We ran CCSD(T)//ωB97X-D3(BJ) on the gas-phase dissociation NMe2 → MeN=CH2 + H (parent molecule: dimethylaminyl radical) (remark: not checked against measurements) and found that its bond dissociation energy at 0 K is 1.40 eV.
We ran B2GP-PLYP-D3(BJ)//ωB97X-D3(BJ) on vapor-phase InH(NH2)2 splitting into neutral InH(NH2) and NH2 fragments (remark: not checked against measurements) and found that its bond dissociation energy at 0 K is 3.14 eV.
We ran PBE0-D3(BJ)//ωB97X-D3(BJ) on CF3CH=CHF(g) dissociating to CF3CHCF(g) and H(g) (parent molecule: (E)-1,3,3,3-tetrafluoropropene) (remark: not checked against measurements) and found that its bond dissociation energy at 0 K is 4.68 eV.
We ran B2GP-PLYP-D3(BJ)//ωB97X-D3(BJ) on the gas-phase dissociation iPrCpH → C8H11 (SMILES C[C](C)C1=CC=CC1) + H (parent molecule: 1-isopropylcyclopentadiene) (remark: not checked against measurements; spin-contaminated) and found that its bond dissociation energy at 0 K is 3.25 eV.
When the WHF2 + F channel of gas-phase WHF3 dissociation is calculated with CCSD(T)//ωB97X-D3(BJ) (remark: not checked against measurements; a ground state's spin is unsure), the bond dissociation energy at 0 K is 5.53 eV.
When the gas-phase dissociation HfMe4 → HfMe3 + CH3 is calculated with r2SCAN-D4//ωB97X-D3(BJ) (remark: not checked against measurements), the bond dissociation energy at 0 K is 3.31 eV.
When the GaF2 + H channel of gas-phase GaHF2 dissociation is calculated with CCSD(T)//ωB97X-D3(BJ) (remark: not checked against measurements), the bond dissociation energy at 0 K is 3.46 eV.
When the gas-phase dissociation SiMe2(OEt)2 → SiMe2(OEt) + OEt is calculated with PBE0-D3(BJ)//ωB97X-D3(BJ) (remark: not checked against measurements; a structure keeps a stray imaginary mode), the bond dissociation energy at 0 K is 4.85 eV.